SevenNet-0 (machine-learned potential) gives Co2 Fe2 Mn3 in R3m (biaxial ε∥ = +0.5%, (0001) plane) an atomic volume of 11 Å3/atom.

GGA-PBEsol predicts that Cu6 Ir1 in R-3m (+1% [0001] uniaxial strain) has an atomic volume of 12 Å3/atom.

PET-MAD-S 1.6 (machine-learned potential) gives PdZrF6 in R-3 (at 6 GPa) an atomic volume of 13 Å3/atom.

r2SCAN+D3(BJ) predicts that C7H5P in Pc (+1% uniaxial strain along [010]) has an atomic volume of 12 Å3/atom.